An In atom (bonded to 5 O and 1 H; to 5 O without the defect; 2.24 Å from the defect) at an O vacancy holding one H (charge -1; as H on metal; the missing O was bonded to 2 Ga and 1 Zn; nearest metals In at 2.0 Å, In at 2.1 Å, In at 2.4 Å, Ga at 2.8 Å and Ga at 3.5 Å) in amorphous form of InGaZnO<sub>4</sub> was studied in HSE06 on r2SCAN geometries (remark: such values missed their lab check, which had only other elements; a learned potential made the glass; it may ionize in a larger cell; metals trap two of the electrons, and in HSE06 such forms are almost never as stable as charge +1), where its ¹¹⁵In quadrupole coupling C_Q (eQV_zz/h) equals -178 MHz.